formula & symmetry & method & remark & formation energy referenced to the R$\bar{3}$m phases of As$_{2}$Te$_{3}$ and P$_{2}$Te$_{3}$ [meV/atom] \\
\hline
AsPTe$_{3}$ & C2/m, No. 12 & PBEsol+D3(BJ) & doubtful: it includes the strain energy of another functional's geometry & 8.497 \\